DFT results

CHC(O)CHC(C)O adsorbed on the Mo(111) surface
functional: rev-vdW-DF2
remark: this method missed its lab check
energy of formation from CH4(g), H2O(g) and H2(g): 3.70 eV

low-density a-InGaZnO4 (ρ = 4.75 g/cm³), Ga atom (bonded to 4 O; 3.42 Å from the defect) at an O vacancy (charge 0; the missing O was bonded to 2 In and 1 Ga; nearest metals Ga at 1.9 Å, In at 1.9 Å, In at 2.4 Å, Zn at 3.3 Å and Zn at 3.4 Å)
functional: LAK on r2SCAN geometries
remark: such values missed their lab check; a learned potential made the glass; the structure isn't a minimum in HSE06; the sign means little, as η is near 1
nuclear quadrupole coupling constant C_Q of ⁷¹Ga: 11.8 MHz

pristine Co(0001), surface Co atom (bonded to 9 Co, and to I of the adsorbate; 0.1 Å above the adsorbate-free surface's top heavy atom; one of 3 alike) beside reacted EtI (split into C2H5 (on Co) and I (on Co)), coverage = 1.19/nm2
functional: r2SCAN ΔSCF on r2SCAN+rVV10 geometries
remark: its lab check passed, but had no case like this; its calibration, in a metal, may not carry over; other products may be lower; about the mean of a spin-split line
binding energy Eb of the cobalt 2p3/2 level with respect to the Fermi energy after calibration to one experimental line: 778.27 eV

isolated neutral N–Sr diatomic system, pair potential normalized to the Coulomb repulsion of the bare nuclei, lowest electronic state obtained
functional: scalar-relativistic r2SCAN
remark: not checked against measurements
screening function χ at an internuclear separation of 1 Å: 0.0109
screening function χ at an internuclear separation of 1.1 Å: 0.00701
screening function χ at an internuclear separation of 1.2 Å: 0.00443
screening function χ at an internuclear separation of 1.3 Å: 0.00271
screening function χ at an internuclear separation of 1.4 Å: 0.00153
screening function χ at an internuclear separation of 1.5 Å: 0.000691

HNMe2 adsorbed on bare Ru(0001), coverage 0.99 per nm², intact
functional: vdW-DF2
minimum N-Ru distance between adsorbate N and surface Ru: 2.36 angstrom

gaseous RhCl(NH2), name: amidochlororhodium
functional: CCSD(T)//ωB97X-D3(BJ)
remark: not checked against measurements; a ground state's spin is unsure; spin-contaminated
vertical ionization energy: 8.91 eV
vertical electron affinity (VEA): 1.92 eV

monoclinic HfO2, Al at the Hf position paired with N at the O position, charge +1, spin 1/2, on the O site with 3 Hf at a mean 2.08 Å, about C1 symmetry, nucleus: Al with 4 O at 1.86 to 1.89 Å and 1 N at 1.88 Å, part of the defect, 1.88 Å from the atom with the most spin
functional: PBEsol on HSE06 geometries
remark: this charge is never the stable one
quadrupole coupling constant CQ(²⁷Al): -10.7 MHz
site spin magnetisation (Voronoi-cell integration): 0.000 electrons

gas-phase reaction InH2(CF3) → InH2 + CF3
functional: a collision-limit estimate on PBE0-D3(BJ)
remark: not checked against measurements
log10 of an upper bound on the high-pressure rate constant in s⁻¹ at 200 °C: -10.2
log10 of an upper bound on the high-pressure rate constant in s⁻¹ at 300 °C: -5.5
log10 of an upper bound on the high-pressure rate constant in s⁻¹ at 400 °C: -2.1

hexagonal Laves phase ReBe2
functional: TASK
remark: not checked against measurements
specific Sharvin conductance, (0001) plane: 0.877 ×10¹⁵ S/m²
specific Sharvin conductance, (10-10) plane: 0.709 ×10¹⁵ S/m²
specific Sharvin conductance, (11-20) plane: 0.709 ×10¹⁵ S/m²
specific Sharvin conductance, (10-11) plane: 0.767 ×10¹⁵ S/m²
ballistic conductance per area, mean over all planes: 0.787 ×10¹⁵ S/m²

LiPt (P-6m2)
functional: r2SCAN+SOC + Boltzmann transport
remark: the same calculation in r2SCAN missed its lab check
phonon-limited electron mean free path at 295 K along the a axis, calculated as ρλ divided by the phonon-limited resistivity: 18.5 nm
electron mean free path in the c direction at 295 K, as the ρλ product over the electron-phonon resistivity: 26.0 nm
current-weighted electron MFP along a at 295 K: 19.8 nm
c-axis electron mean free path at 295 K (current-weighted average): 26.4 nm

beta-Si3N4, Si vacancy paired with O in an interstitial position, charge -3, spin 1/2, about Cs symmetry, nucleus: N with 1 O at 1.33 Å and 2 Si at 1.75 Å, 1.33 Å from the atom with the most spin
functional: HSE06
¹⁴N Fermi contact hyperfine constant: 22.4 MHz
¹⁴N dipolar HFCC A_dip (A∥ = A_iso + 2A_dip): 14.7 MHz
quadrupolar coupling constant CQ for nitrogen-14: 4.09 MHz
η_EFG: 0.15
site spin magnetisation (Voronoi-cell integration): 0.275 electrons
s contribution to the site's PAW-sphere spin magnetisation: 0.010 electrons

In-Ga-Zn oxide (amorphous, 10:1:1 metal atomic ratio), O atom (bonded to 2 In, 1 Ga and 1 Zn at 1.90 to 2.27 Å), pristine structure from quench run 3
functional: HSE06 on r2SCAN geometries
remark: such values missed their lab check; a learned potential made the glass
electric quadrupole coupling constant C_Q of the O-17 nucleus: -3.15 MHz